First-principles data

HSE06 run on polar Pca2₁ Hf0.25Zr0.75O2 containing Sc on 12.5% of cation sites together with compensating O-site vacancies on 3.12% of O sites, zero stress, single Zr21Hf7Sc4O62 SQS, single domain, axis 1 ∥ long axis, axis 3 ∥ P (fluorite reference) (remark: not checked against measurements; the polar phase is strongly distorted) finished: piezoelectric constant e31 = -0.18 C/m², piezoelectric constant e32 = -1.28 C/m², piezoelectric constant e15 = -0.02 C/m², piezoelectric constant e24 = 0.63 C/m²